Simulation summary

- β-Ga2O3 (C2/m) with Re on 4.17% of the Ga sites (1.6×10²¹ cm⁻³), periodic array of neutral dopants, site beside 6 O, at the undoped r2SCAN lattice, site symmetry m, no spin-orbit coupling: TASK on r2SCAN geometries (remark: the same calculation in HSE06 missed its lab check; dopant states pin the Fermi level, so the carrier count is an estimate) optical effective mass along a (undoped host with as many electrons in rigid bands) 0.322 m_e, optical effective mass along b (undoped host with as many electrons in rigid bands) 0.318 m_e, optical effective mass normal to a and b (undoped host with as many electrons in rigid bands) 0.307 m_e